La2Fe2Al2C (C2/m), (001) biaxial strain, ε_∥ = +1.6%, ε_⊥ = 0 by SevenNet-l3i5 (machine-learned potential) (remark: without LO-TO splitting) → ω_max(Γ) 816 cm⁻¹
LaPdPt4 (Cmmm), with the lattice vectors of LaPdNi4 by MACE-MPA-0 (machine-learned potential) (remark: without LO-TO splitting) → ω_max(Γ) 349 cm⁻¹